Simulation summary

r²SCAN run on Cu6SnWSe8 in F-43m finished: electron effective mass = 0.14 m_e
r2SCAN+rVV10 run on Hf2Te3 in P-1 finished: volume = 27.5 Å³/atom
r²SCAN run on La2Ag3Zn4Al in P-4m2 finished: shear modulus = 15.1 GPa, Young's modulus = 42.4 GPa, Poisson ratio = 0.41, density = 7.11 g/cm³, hydrostatic bulk modulus = 76.3 GPa, universal anisotropy index = 1.9
r²SCAN run on Na3ThF7 in Cm finished: hole mass (at 10° from the normal to the ab plane) = 8.7 m_e, hole mass (along b) = 9.5 m_e, hole mass (at 10° from a) = 36 m_e